Computed values

Task: estimate the PBE+D3 result for a neutral indium antisite on the arsenic site (In<sub>As</sub>) (next to 3 Ga and 1 In) in ordered In<sub>0.5</sub>Ga<sub>0.5</sub>As (P3m1, trigonal) (36-atom supercell, referenced to the pure elements) (remark: doubtful: it includes the strain energy of another functional's geometry).
Answer: defect formation energy 1.99 eV

Task: estimate the GGA-PBE result for Sn<sub>2</sub>GeSi<sub>3</sub>N<sub>8</sub> (Pm, monoclinic).
Answer: mean electron mass 0.32 m_e

Task: estimate the SevenNet-l3i5+D3(BJ) (machine-learned potential) result for the (0001) surface of InGaO3 (R-3) (14.1 Å film).
Answer: surface energy 1.31 J/m2

Task: estimate the GGA-PBEsol result for a (100) slab of epsilon-Ag<sub>3</sub>Sn (Pmmn, orthorhombic) (film thickness 9.5 Å).
Answer: work function 4.50 eV

Task: estimate the vdW-DF2 result for Rb substituting for Ba in Ba2LaCu3O6 (P4/mmm) (1 in 4).
Answer: substitution energy 3.58 eV

Q: What does revPBE+D3(BJ) give for a neutral sulfur antisite on the selenium site (S<sub>Se</sub>) in ordered SrSe<sub>0.75</sub>S<sub>0.25</sub> (Pm-3m, cubic) (32-atom supercell, referenced to the pure elements)?
A: The defect formation energy is -0.51 eV.

Task: estimate the SCAN result for a (001) slab of aluminum tantalate (P2/c, monoclinic) (film thickness 7.3 Å).
Answer: theoretical band gap 3.38 eV

Task: estimate the r²SCAN result for a (010) slab of In<sub>2</sub>AlAsSb<sub>2</sub> (Imm2, orthorhombic) (film thickness 13.2 Å).
Answer: theoretical smallest direct gap 0.796 eV

Task: estimate the GGA-PBE result for NaSc3HgSb3As (R3m).
Answer: density 4.589 g/cm³, mean distance to the nearest neighbour 2.782 Å, lattice constant a 9.482 Å, lattice constant c 11.13 Å, mean distance from Sb to its 5 nearest neighbours 2.913 Å and mean distance from As to its 5 nearest neighbours 2.735 Å

Q: What does r²SCAN give for a neutral vacancy on the aluminum sublattice (V<sub>Al</sub>) (site 1 of 3) in Ga<sub>3</sub>Al<sub>3</sub>PSb<sub>5</sub> (P3m1, trigonal) (36-atom supercell, referenced to the pure elements) (remark: doubtful: it includes the strain energy of another functional's geometry)?
A: The defect formation energy is 2.39 eV.

Task: estimate the GGA-PBE result for ordered Cs<sub>0.75</sub>K<sub>0.25</sub>Cl (Im-3m, cubic).
Answer: mean electronic relative permittivity 2.693, long-wavelength refractive index (mean over directions) 1.641 and birefringence (extraordinary less ordinary index) 0.000

Q: What does GGA-PBE give for a neutral native cesium interstitial (Cs<sub>i</sub>) in Cs<sub>6</sub>CdZnBr<sub>10</sub> (I-42m, tetragonal) (simulation box of 36 atoms)?
A: The largest shift of a host atom is 1.737 Å.

Q: What does PET-OMAD-S (machine-learned potential) give for InAlP2 (Cm)?
A: The energy of formation is -0.37 eV/atom.

Q: What does GGA-PBE give for an aluminum atom occupying a tin lattice site (Al<sub>Sn</sub>) in zinc-blende Sn<sub>0.5</sub>Ge<sub>0.5</sub> (25% Al-doped)?
A: The density of states within about 0.4 eV of the Fermi level is 0.299 states/eV per atom.

Q: What does GGA-PBE give for half-Heusler LiInSn (F-43m, cubic) (remark: doubtful)?
A: The density of states within about 0.2 eV of the Fermi level is 0.058 states/eV per atom.

Q: What does GGA-PBE give for a (11-20) slab of ordered In<sub>0.5</sub>Ga<sub>0.5</sub>Sb (P3m1, trigonal) (film thickness 8.9 Å)?
A: The ionization energy is 4.60 eV.